First-principles data

Crystal; System; Method; Remark; Average atomic moment magnitude [Bohr magnetons]; Largest per-atom magnetic moment in magnitude [Bohr magnetons]
amorphous phase of Co₅₀Ti₅₀; melt-quenched, begun with parallel moments; GGA-PBEsol; a learned potential made the glass; 0.00; 0.16